First-principles data

DFT (r2SCAN) predicts that Sr4NF5 (space group Immm) (at 300 K) has a third-order anharmonic force in classically sampled thermal configurations as a percent of the harmonic force of 21, a percent 4-phonon contribution to τ⁻¹ of heat-carrying phonons of 11 and a wave-like tunneling share of κL in percent of 9.